DFT results

Pt5IrO8 [P-4m2]
functional: r2SCAN
remark: the magnetic order is undecided
largest atom-resolved magnetic moment: 0.41 μ_B
μ_0M_s: 0.07 T
absolute value of the spin polarization at EF: 2 %
energy of the lowest non-ferromagnetic order relative to the ferromagnetic state: 3 meV per magnetic atom

K3Au4 [R-3m]
functional: r2SCAN
mean atomic volume: 30 Å3/atom

TlCrF₃ [C222₁, No. 20]
functional: r2SCAN+U
mean atomic volume: 16 Å3/atom

Sr₃CdBr₈ [R3̄m, No. 166]
functional: vdW-DF3-opt2
theoretical band gap: 2.5 eV

Ba3Co2Si2F4 [I4/mmm]
functional: r2SCAN
formation energy per atom: -2.4 eV/atom

LiV₂O₃(OH) [P2₁/m, No. 11]
functional: r2SCAN+U+rVV10
net magnetization: 0.0 Bohr magnetons per atom

TlCu2S2 [I4/mmm]
functional: r2SCAN+rVV10
volumetric mass density: 7.01 g/cc
energy relative to competing phases: -19 meV atom⁻¹
E_coh: 3.71 eV/atom
total density of states (TDOS) at EF: 0.50 per eV per atom

W₂NiIr₄Ga [I4/mmm, No. 139]
functional: r2SCAN
volumetric mass density: 18.65 g/cc
E_coh: 6.79 eV/atom
total density of states (TDOS) at EF: 0.51 per eV per atom

ZrVCo4Ga2 [P4/mmm]
functional: r2SCAN
mean atomic volume: 13 Å3/atom

NbPtAl [Pnma, No. 62]
functional: r2SCAN
net magnetization: 0.0 Bohr magnetons per atom

K₂CoO₂ [I4/mmm, No. 139]
functional: r2SCAN+rVV10
remark: the magnetic order is undecided
largest atom-resolved magnetic moment: 2.21 μ_B
μ_0M_s: 0.36 T
energy of the lowest non-ferromagnetic order relative to the ferromagnetic state: 0.0 meV per magnetic atom

pseudo-hollandite RbCr₅Se₈
functional: r2SCAN
net magnetization: 1.1 Bohr magnetons per atom

Li5(CN2)N [P3m1], no spin
functional: r2SCAN
mean atomic volume: 9 Å3/atom

Y3Pt4Si4 [P-4m2]
functional: r2SCAN
mean atomic volume: 19 Å3/atom

GdIr₃BeB [P6₃/mmc, No. 194]
functional: r2SCAN
mean atomic volume: 14 Å3/atom

Mo₅Si₂N₈ [R3m, No. 160]
functional: PBE
formation energy per atom: -0.6 eV/atom